Crystal & Space group & Case & Functional & Result \\
\hline
B2NP & R3m & (11-20) surface, 4.3 Å film & r2SCAN & calculated band gap E_g 0.00 eV \\
CrCoS2Br2 & - & neutral vacancy on the Co sublattice in a sheet, pure-element reservoirs, 36-atom supercell & PBEsol & defect formation enthalpy ΔH_f 1.89 eV \\